HSE run on V_O + 2 H near the a-HfO2/a-InGaZnO4 interface, z = 5.7 Å into amorphous HfO2, with z = 0 at interface 1 (remark: one site in one model; shallow levels aren't counted; the passivant doesn't stay bonded at the defect; includes a wider rearrangement of the stack) finished: charge state stable throughout the band gap of amorphous InGaZnO4 = 4 e
LAK on r2SCAN geometries run on melt-quenched amorphous InGaZnO4 (quench rate 270 K/ps), Zn atom (bonded to 5 O at 1.95 to 2.29 Å), undefected host, quenched structure no. 3 (remark: such values missed their lab check; a learned potential made the glass; the sign means little, as η is near 1) finished: ⁶⁷Zn quadrupolar coupling constant C_Q = 22.1 MHz
transition-state theory on r2SCAN+rVV10 run on Ru(0001), with a quarter layer of O in hcp hollows (2×2), reaction Ru(tmm)(CO)3 → C7H5O3Ru* + H* (by C-H scission, on the surface's metal atoms; Ru(tmm)(CO)3 = tricarbonyl(trimethylenemethane)ruthenium), 1.01 nm² cell, gas at 10 Pa (remark: this method missed its lab check on sticking probabilities) finished: activation energy for reaction out of the adsorbed state from the Arrhenius equation at 250 °C = 1.11 eV, base-10 logarithm of the Arrhenius A factor for reaction from the adsorbed precursor state in s⁻¹ at 250 °C = 14.1, log10 of the forward rate constant from the adsorbed state (s⁻¹) at 250 °C = 3.5, log10 kr (reverse reaction, kr in s⁻¹) at 250 °C = 9.2, log10 of the reaction probability at 250 °C = 0.0
rev-vdW-DF2 on r2SCAN+rVV10 geometries run on one Ti atom on free-standing graphene with a six-atom hole (one ring) whose 6 rim atoms each carry one F (remark: the same calculation in r2SCAN+rVV10 missed its lab check; a lower state that displaces an atom of the sheet isn't counted) finished: depth of the deepest binding site below the free-atom energy (positive if bound) = 2.15 eV, most favourable site energy, adatom on the perfect sheet taken as zero = -0.39 eV